First-principles data

Calculations on the gas-phase dissociation Hf(OMe)4(OMe2)⁺ (rearranged) → Hf(OMe)3(OMe2) + OCH3⁺ (rearranged) with ωB97M-V//ωB97X-D3(BJ) (remark: not checked against measurements) yield an E_diss at 0 K of 4.30 eV. Calculations on the cation fragmentation VCl3(NiPr2)⁺ → VCl3 + rearranged NiPr2⁺ in vacuo with ωB97M-V//ωB97X-D3(BJ) (remark: not checked against measurements; the double hybrid and the other functionals disagree; the ion is at best metastable) yield an E_diss at 0 K of -1.06 eV. Calculations on the gas-phase dissociation Pt(CO)3(CNMe)⁻ (in loosely held pieces) → Pt(CO)3⁻ + CNMe (CNMe: methyl isocyanide) with ωB97M-V//ωB97X-D3(BJ) (remark: not checked against measurements) yield an E_diss at 0 K of 0.43 eV. With ωB97M-V//ωB97X-D3(BJ), we obtain for the gas-phase dissociation WCl5(SMe)⁺ (rearranged) → WCl5 + SMe⁺ (rearranged) (remark: not checked against measurements; far from the other functionals) an E_diss at 0 K of 0.63 eV. With ωB97M-V//ωB97X-D3(BJ), we obtain for the gas-phase dissociation Nb(O)HEt2⁺ (rearranged) → Nb(O)Et2 + H⁺ (remark: not checked against measurements) an E_diss at 0 K of 9.41 eV. Calculations on the gas-phase dissociation SH(NMe2)⁺ → SH + NMe2⁺ (rearranged) with ωB97M-V//ωB97X-D3(BJ) (remark: not checked against measurements) yield an E_diss at 0 K of 0.52 eV. Calculations on the gas-phase dissociation CoCp(vtms)⁺ → Co(vtms)⁺ (rearranged) + Cp (vtms: vinyltrimethylsilane) with ωB97M-V//ωB97X-D3(BJ) (remark: not checked against measurements; a ground state's spin is unsure) yield an E_diss at 0 K of 3.00 eV. Calculations on the gas-phase dissociation MnCp(C2H4)(CO)2⁻ (in loosely held pieces) → Mn(C2H4)(CO)2 + Cp⁻ with ωB97M-V//ωB97X-D3(BJ) (remark: not checked against measurements; the double hybrid and the other functionals disagree) yield an E_diss at 0 K of 2.12 eV.